Calculated properties

Compound & Space group & Case & Theory & Minimum distance between the two rhenium atoms [Å] \\
\hline
In6ReSe7 & P1 & middle pair & r2SCAN+rVV10 & 4.235 \\
Mg$_{7}$ReC$_{12}$ & P1 & middle pair & r2SCAN meta-GGA & 2.574 \\
Co$_{7}$ReFe$_{8}$ & Cmmm & middle pair & r2SCAN meta-GGA & 4.060 \\
Hf$_{13}$Re$_{2}$Te$_{10}$ & C2/m & middle pair & r2SCAN+rVV10 & 3.666 \\